DFT results

D011 Al<sub>3</sub>Ni was studied in r2SCAN + SOC (remark: not checked against measurements), where its ballistic conductance per area (across the (111) plane) equals 0.485 ×10¹⁵ S/m² and its ballistic conductance per area (mean over all planes) equals 0.491 ×10¹⁵ S/m².
Within PBEsol ΔSCF on HSE06 geometries, a Si atom (bonded to 1 H at 1.48 Å and 3 Si at 2.31 to 2.33 Å; bonded to the added H; 5.4 Å into the Si from the interface) at a Si vacancy with added 2 H (charge 0; 4.3 Å into the Si from the interface) in a stack of Si<sub>3</sub>N<sub>4</sub> on (001) silicon (remark: atoms' shifts narrowly missed their lab check; one small model of the interface; the frozen core made Si's shifts 12% too large in test molecules) is found to have a core-level Si 2p binding-energy shift (relative to the mean line inside the Si without the defect) of -0.18 eV, an initial-state part of the Si 2p shift (relative to the mean line inside the Si without the defect) of -0.35 eV and a final-state (screening) part of the Si 2p shift (relative to the mean line inside the Si without the defect) of 0.17 eV.